Calculated properties

Within ωB97M-V//ωB97X-D3(BJ), gaseous BiPh3 (name: triphenylbismuth) (remark: the ion is at best metastable) is found to have a Bi 6p share of the extra electron's orbital in the relaxed anion of 48 %, a C 2p share of the extra electron's orbital in the relaxed anion of 35 %, a C 2s share of the extra electron's orbital in the relaxed anion of 9 %, a share of the extra electron's orbital in the relaxed anion that lies outside the free atoms' occupied shells of 5 % and a root-mean-square radius of the extra electron's orbital in the relaxed anion of 2.7 Å.
gaseous Bi(OMe)3 (name: trimethoxobismuth) was studied in ωB97M-V//ωB97X-D3(BJ), where its Bi 6p share of the extra electron's orbital in the relaxed anion equals 78 %, its O 2p share of the extra electron's orbital in the relaxed anion equals 18 % and its root-mean-square radius of the extra electron's orbital in the relaxed anion equals 2.0 Å.
gaseous BiPh2 (name: diphenylbismuth) was studied in ωB97M-V//ωB97X-D3(BJ), where its Bi 6p share of the extra electron's orbital in the relaxed anion equals 88 %, its C 2p share of the extra electron's orbital in the relaxed anion equals 11 % and its root-mean-square radius of the extra electron's orbital in the relaxed anion equals 2.3 Å.
gaseous Bi(vinyl) (name: vinylbismuth) was studied in ωB97M-V//ωB97X-D3(BJ), where its Bi 6p share of the extra electron's orbital in the relaxed anion equals 90 %, its C 2p share of the extra electron's orbital in the relaxed anion equals 8 % and its root-mean-square radius of the extra electron's orbital in the relaxed anion equals 2.2 Å.